r²SCAN run on hexagonal Zr2SnN [P6_3/mmc, #194] finished: shear modulus of elasticity = 78 GPa, elastic modulus (E) = 199 GPa